A Ga atom (bonded to 4 O; 3.64 Å from the defect) at an O vacancy with two H 3.5 and 4.1 Å away (charge 0; as two H on metals; the missing O was bonded to 1 In and 2 Ga; the metals nearest to the vacant site are Ga at 2.0 Å, In at 2.0 Å, Ga at 2.3 Å, In at 3.0 Å and In at 3.5 Å) in amorphous indium-gallium oxide (1:2 In:Ga) was studied in DFT (r2SCAN) (remark: not checked against measurements; a learned potential made the glass; with the core hole its sign may differ), where its initial-state Ga 1s core-level binding energy shift relative to the Ga average in the defect-free film equals 0.07 eV and its initial-state ΔBE(Ga 1s) vs. the same atom without the defect equals 0.28 eV. Within PBEsol on HSE06 geometries, a hafnium atom occupying a silicon lattice site adjacent to an arsenic atom occupying a silicon lattice site in α-quartz SiO2 (charge 0, spin 1/2, about C1 symmetry, nucleus: As with 4 O at 1.72 to 1.86 Å, part of the defect and with the most spin) (remark: this charge is never the stable one; the isotropic part lacks core polarization; in a test radical the isotropic part was over 25% off the all-electron value) is found to have a ⁷⁵As isotropic hyperfine coupling constant a_iso of 3769 MHz and a ⁷⁵As anisotropic hyperfine constant b (A∥ = a + 2b) of 84.9 MHz. A lanthanum atom occupying a hafnium lattice site adjacent to a fluorine atom occupying an oxygen lattice site in o-HfO2 (Pca2_1, No. 29) (charge -1, spin 1/2, on the O site with 3 Hf at a mean 2.10 Å, about C1 symmetry, nucleus: Hf with 7 O at 2.06 to 2.22 Å, 3.36 Å from the atom with the most spin) was studied in DD-PBE0 on HSE06 geometries (remark: hardly checked against measurements for such a metal; this charge is never the stable one; the electron may be partly the host's own; the orbital term is left out, and may be large; the isotropic part lacks core polarization), where its isotropic component of the ¹⁷⁷Hf hyperfine tensor equals 29.4 MHz and its ¹⁷⁷Hf anisotropic hyperfine parameter b (A∥ = a + 2b) equals -0.92 MHz. A Hf atom (bonded to 4 N, and to O of the surface) of intact adsorbed Hf(NEtMe)4 on am-Al2O3 with a surface OH concentration of 7.2 per nm² (coverage 0.45 per nm²) was studied in HSE06 ΔSCF on r²SCAN+rVV10 geometries (remark: its lab check passed, but had no case like this; one small patch, and a learned potential made the glass; the surface is metastable, as it has a lower form; its calibration, in a metal, may not carry over; at best metastable, as a reacted form is lower; less sure for a transition metal in a compound), where its E_B(Hf 4f7/2) (adsorbate-free surface E_vac = 0, calibrated to one experimental line) equals 20.91 eV. Ni(CH2CHCH2)2* → Ni(CH2CHCH2)(CH2CHCH)* + H* on the Ni-terminated δ-Ni2Si(100) surface (b < a < c setting) with 5.7 Cl/nm² preadsorbed (1.05 nm² cell) was studied in optB88-vdW//rev-vdW-DF2 (remark: the same calculation in rev-vdW-DF2 missed its lab check on clean surfaces' barriers), where its E_TS − E_IS, with the adsorbed reactant as initial state equals 1.12 eV and its transition-state energy referenced to the vapour-phase reactant equals -0.59 eV. An O atom (bonded to 2 In and 2 Zn; 2.55 Å from the defect) at an O vacancy (charge +2; the missing O was bonded to 4 In; nearest metals In at 2.2 Å, In at 2.3 Å, In at 2.4 Å, In at 2.8 Å and Zn at 3.2 Å) in amorphous indium-zinc oxide (1:1 In:Zn) was studied in LAK on r²SCAN geometries (remark: such values missed their lab check; a learned potential made the glass), where its C_Q(¹⁷O) equals 3.42 MHz. polar orthorhombic (Pca21) Hf0.5Zr0.5O2 with Sr on 3.12% of the cation sites and compensating vacancies on 1.56% of the O sites ((111) film at -1% biaxial strain, one quasi-random Zr16Hf15SrO63 cell, uniform polarization reversal through the tetragonal structure) was studied in HSE06 on r²SCAN+rVV10 geometries, where its calculated electronic band gap (at the transition state) equals 5.3 eV. the first saddle point along the reaction coordinate for Si–O cleavage by H2F3⁻ in water (SiO2 modeled as a Si(OSiH3)(OH)F-OSiH3 cluster) (3 further explicit waters, etchant at 1 mol/L, associative path; at this point: Si-F forms) was studied in ωB97M-V/SMD//B3LYP-D4, where its Wiberg bond index of the Si–O bond to the leaving group equals 0.74, its central Si atomic charge (IAO) equals 1.96 e, its IAO charge on the leaving O equals -1.01 e and its WBI of the forming Si–F bond equals 0.19. the transition state in the aqueous cleavage of the Hf-O bond of Hf(OH)3-OAl(OH)2(H2O) (a cluster model of doped or mixed HfO2) by water (3 further explicit waters, in pure water, hydrolysis; at this point: Hf-O breaks) was studied in B3LYP-D4/C-PCM, where its imaginary frequency magnitude equals 88 cm-1. The reaction Si-O + CH3OH → Si-OCH3 + H-O of one molecule with one Si-O bond in silicon oxycarbide (amorphous, 9 at% C, 0 at% H, model formula Si42C10O64) (at one 1.67 Å bond picked for a low transition state, with the attacked Si bonded to 4 O, and the leaving O to 2 Si at an angle of 158° to the bond) was studied in r²SCAN+rVV10 (remark: this method missed its lab check on reaction energies; the glass is a bond-switching model), where its E(product) − E(empty glass) − E(free molecule) equals -1.32 eV. Within r²SCAN with HSE06 band edges, interstitial W in HfZrO4 (P-1) (an ordered alloy, in the growth that favours it most, with chemical potentials relative to the elements of 0 eV for W) (remark: a lower state may be missing; not checked against measurements) is found to have a formation energy at the VBM for charge state -1 of 11.82 eV and a formation energy at the VBM for charge state -2 of 16.50 eV. Ge (Fd-3m) with Be on 3.12% of the Ge sites (1.4×10²¹ cm⁻³) (periodic array of neutral dopants, at the undoped r2SCAN lattice, no spin-orbit coupling, conduction band edge taken at L) was studied in TASK on r²SCAN geometries (remark: not checked against measurements), where its doped-to-undoped band velocity ratio at the Fermi surface, corrected for supercell band folding equals 0.99, its fraction of spectral weight remaining in the unfolded band at the Fermi surface (FS) equals 88 %, its Be character of the band at the Fermi surface equals 2.5 % and its contribution of the replaced host atom to the band at the Fermi surface before doping equals 3.1 %.